DFT results

- intermetallic Sr<sub>2</sub>Cd<sub>3</sub>Ga in Cm: DFT-r2SCAN theoretical density 5.84 g/cm3, signed distance to the hull of all other phases (positive above) 15 meV atom⁻¹, crystal binding energy relative to isolated atoms 2.03 eV/atom, DOS at E<sub>F</sub> 0.44 per eV per atom
- Pt2B in Pnnm: DFT-r2SCAN theoretical density 16.95 g/cm3, signed distance to the hull of all other phases (positive above) -42 meV atom⁻¹, crystal binding energy relative to isolated atoms 6.14 eV/atom, DOS at E<sub>F</sub> 0.20 per eV per atom
- O3-type CrNaS<sub>2</sub>: r²SCAN+rVV10 theoretical density 3.27 g/cm3, signed distance to the hull of all other phases (positive above) -110 meV atom⁻¹, crystal binding energy relative to isolated atoms 4.04 eV/atom [expt.: density 3.3 g/cm³ (caswellsilverite, calculated from cell, X-ray)]
- copper zinc indium sulfide (Cu<sub>2</sub>ZnIn<sub>2</sub>S<sub>5</sub>) in Cm: DFT-r2SCAN theoretical density 4.63 g/cm3, signed distance to the hull of all other phases (positive above) 12 meV atom⁻¹, crystal binding energy relative to isolated atoms 3.57 eV/atom
- ThCr2Si2-type BaRu2As2 in I4/mmm, no spin: r²SCAN+rVV10 theoretical density 7.69 g/cm3, crystal binding energy relative to isolated atoms 5.16 eV/atom, DOS at E<sub>F</sub> 0.329 per eV per atom
- Ba12Ru3WO28 in P-1: DFT-r2SCAN theoretical density 6.00 g/cm3, signed distance to the hull of all other phases (positive above) 125 meV atom⁻¹, crystal binding energy relative to isolated atoms 5.14 eV/atom
- chalcopyrite AlCuTe<sub>2</sub>: DFT-r2SCAN theoretical density 5.24 g/cm3, signed distance to the hull of all other phases (positive above) -35 meV atom⁻¹, crystal binding energy relative to isolated atoms 3.43 eV/atom [expt.: density 5.5 g/cm³ (chalcopyrite)]
- BaPdGa2Ge in I4mm: DFT-r2SCAN theoretical density 6.93 g/cm3, signed distance to the hull of all other phases (positive above) 19 meV atom⁻¹, crystal binding energy relative to isolated atoms 3.77 eV/atom, DOS at E<sub>F</sub> 0.40 per eV per atom
- Sn2P2S6 in R-3: r²SCAN+rVV10 theoretical density 3.39 g/cm3, signed distance to the hull of all other phases (positive above) 65 meV atom⁻¹, crystal binding energy relative to isolated atoms 3.61 eV/atom [expt.: Sn2P2S6 (monoclinic, Pc): density 3.574 g/cm³ (single crystal, calculated from X-ray cell)]
- yttrium silver telluride (YAgTe<sub>2</sub>) in P3m1: r²SCAN+rVV10 theoretical density 5.99 g/cm3, crystal binding energy relative to isolated atoms 4.18 eV/atom [expt.: density 6.6 g/cm³ (trigonal, CuScS2 type, X-ray)]
- Co4Ni3 in I4/mmm: DFT-r2SCAN theoretical density 9.15 g/cm3, signed distance to the hull of all other phases (positive above) 22 meV atom⁻¹, crystal binding energy relative to isolated atoms 4.70 eV/atom, DOS at E<sub>F</sub> 0.69 per eV per atom
- Ga<sub>4</sub>HgSb<sub>4</sub>Te in Cm: r²SCAN+rVV10 theoretical density 6.14 g/cm3, signed distance to the hull of all other phases (positive above) 15 meV atom⁻¹, crystal binding energy relative to isolated atoms 2.85 eV/atom